Calculated properties

formula; system; method; remark; sphere-projected s population difference for the same atom (defective minus defect-free)
amorphous InGaZnO_x (In/Ga/Zn molar ratio 2/1/1); "In atom (with a share of the trapped electrons; neighbours O at 2.16, 2.18, 2.22 and 2.26 Å; nearest metal In at 2.80 Å; 3.87 Å from the defect) at interstitial H (charge -1; as a hydroxyl; nearest metals In at 2.6 Å, In at 2.7 Å, Zn at 2.8 Å, Ga at 2.8 Å and Zn at 3.2 Å)"; r2SCAN; "a learned potential made the glass; it may ionize in a larger cell; metals trap two of the electrons, and in HSE06 such forms are almost never as stable as charge +1"; 0.07
amorphous InGaZnO4 (cooled at 270 K/ps); "Ga atom (with a share of the trapped electrons; neighbours O at 1.85, 1.98, 2.02 and 2.20 Å; nearest metal In at 2.74 Å; 1.72 Å from the defect) at an O vacancy (charge 0; the missing O was bonded to 1 In, 2 Ga and 1 Zn; nearest metals In at 1.2 Å, Ga at 1.7 Å, Ga at 2.3 Å, Zn at 2.6 Å and In at 3.6 Å)"; r2SCAN; a learned potential made the glass; 0.08
non-crystalline Ga2O3; "Ga atom (with a share of the trapped electrons; neighbours O at 1.83, 1.89 and 1.97 Å; nearest metal Ga at 2.45 Å; 1.73 Å from the defect) at an O vacancy (charge 0; the missing O was bonded to 3 Ga; nearest metals Ga at 1.3 Å, Ga at 1.7 Å, Ga at 3.0 Å, Ga at 3.2 Å and Ga at 3.3 Å)"; r2SCAN; "a learned potential made the glass; includes a lasting rearrangement of the glass"; 0.10
amorphous In-Ga-Zn oxide (In:Ga:Zn = 4:2:3); "In atom (with a share of the trapped electrons; neighbours O at 2.17, 2.21 and 2.27 Å; nearest metal In at 2.89 Å; 3.73 Å from the defect) at interstitial H (charge -1; as a hydroxyl; nearest metals Zn at 2.4 Å, Zn at 2.4 Å, Ga at 2.5 Å, Zn at 2.6 Å and Ga at 2.8 Å)"; r2SCAN; "a learned potential made the glass; it may ionize in a larger cell; metals trap two of the electrons, and in HSE06 such forms are almost never as stable as charge +1"; 0.18
amorphous InGaZnO_x (In/Ga/Zn molar ratio 1/1/2); "In atom (with a share of the trapped electrons; neighbours O at 2.10, 2.21, 2.22 and 2.64 Å; nearest metal Zn at 2.60 Å; 1.75 Å from the defect) at an O vacancy holding one H (charge -1; as H on metal; the missing O was bonded to 2 Ga and 1 Zn; nearest metals In at 1.8 Å, Zn at 2.1 Å, Ga at 2.7 Å, In at 3.0 Å and Ga at 3.1 Å)"; r2SCAN; "a learned potential made the glass; it may ionize in a larger cell; metals trap two of the electrons, and in HSE06 such forms are almost never as stable as charge +1"; 0.21
amorphous InGaZnO_x (In/Ga/Zn molar ratio 1/3/2); "In atom (with a share of the trapped electrons; neighbours O at 2.10, 2.22, 2.30 and 2.49 Å; nearest metal Ga at 2.65 Å; 3.44 Å from the defect) at interstitial H (charge -1; as a hydroxyl; nearest metals Ga at 2.4 Å, Zn at 2.5 Å, Zn at 2.5 Å, Zn at 2.7 Å and Ga at 2.7 Å)"; r2SCAN; "a learned potential made the glass; metals trap two of the electrons, and in HSE06 such forms are almost never as stable as charge +1; includes a lasting rearrangement of the glass"; 0.15
amorphous In-Ga-Zn oxide (In:Ga:Zn = 2:2:1); "In atom (with a share of the trapped electrons; neighbours O at 2.13, 2.15, 2.16 and 2.44 Å; nearest metal Ga at 2.69 Å; 3.5 Å from the defect) at interstitial H (charge -1; as a hydroxyl; nearest metals Zn at 2.5 Å, In at 2.6 Å, In at 2.6 Å, Zn at 2.9 Å and Ga at 3.0 Å)"; r2SCAN; "a learned potential made the glass; metals trap two of the electrons, and in HSE06 such forms are almost never as stable as charge +1; includes a lasting rearrangement of the glass"; 0.13
amorphous InGaZnO_x (In/Ga/Zn molar ratio 1/4/1); "In atom (with a share of the trapped electrons; neighbours O at 2.09, 2.14, 2.24, 2.31 and 2.59 Å; nearest metal In at 2.82 Å; 3.92 Å from the defect) at interstitial H (charge -1; as a hydroxyl; nearest metals Ga at 2.4 Å, Ga at 2.5 Å, In at 2.6 Å, Ga at 2.7 Å and In at 2.9 Å)"; r2SCAN; "a learned potential made the glass; metals trap two of the electrons, and in HSE06 such forms are almost never as stable as charge +1; includes a lasting rearrangement of the glass"; 0.07
amorphous Ga-Zn mixed oxide with a molar Ga-to-Zn ratio of 1:5; "Zn atom (with a share of the trapped electrons; neighbours O at 2.00, 2.00 and 2.18 Å; nearest metal Zn at 2.41 Å; 2.6 Å from the defect) at interstitial H (charge -1; as a hydroxyl; nearest metals Zn at 2.5 Å, Zn at 2.5 Å, Zn at 2.6 Å, Zn at 2.6 Å and Zn at 3.1 Å)"; r2SCAN; "a learned potential made the glass; metals trap two of the electrons, and in HSE06 such forms are almost never as stable as charge +1; includes a lasting rearrangement of the glass"; 0.08
amorphous InGaZnO_x (In/Ga/Zn molar ratio 1/2/1); "Ga atom (with a share of the trapped electrons; neighbours O at 1.84, 1.90 and 1.92 Å; nearest metal In at 2.67 Å; 1.55 Å from the defect) at an O vacancy holding one H (charge -1; as H on metal; the missing O was bonded to 2 In and 1 Ga; nearest metals Ga at 1.6 Å, In at 1.9 Å, In at 2.3 Å, In at 3.2 Å and Zn at 3.3 Å)"; r2SCAN; "a learned potential made the glass; metals trap two of the electrons, and in HSE06 such forms are almost never as stable as charge +1"; 0.08
amorphous In-Zn mixed oxide with a molar In-to-Zn ratio of 1:3; "In atom (with a share of the trapped electrons; neighbours O at 2.07, 2.12, 2.15 and 2.21 Å; nearest metal Zn at 2.84 Å; 2.03 Å from the defect) at an O vacancy (charge 0; the missing O was bonded to 2 In and 2 Zn; nearest metals Zn at 1.6 Å, In at 2.0 Å, Zn at 2.2 Å, In at 2.6 Å and Zn at 2.7 Å)"; r2SCAN; "a learned potential made the glass; it may ionize in a larger cell"; 0.06
amorphous Ga-Zn oxide (Ga:Zn = 1:1); "Ga atom (with a share of the trapped electrons; neighbours O at 1.83, 1.85 and 1.92 Å; nearest metal Zn at 2.51 Å; 1.6 Å from the defect) at an O vacancy holding one H (charge -1; as H on metal; the missing O was bonded to 2 Ga and 2 Zn; nearest metals Ga at 1.5 Å, Ga at 1.6 Å, Zn at 1.9 Å, Zn at 2.4 Å and Zn at 2.9 Å)"; r2SCAN; "a learned potential made the glass; metals trap two of the electrons, and in HSE06 such forms are almost never as stable as charge +1"; 0.05